Simulation summary

PBEsol run on Cs4RhCuC4 (P-3m1), +4.5% biaxial strain in the (11-20) plane finished: average in-plane stress (tensile positive) = 4.712 GPa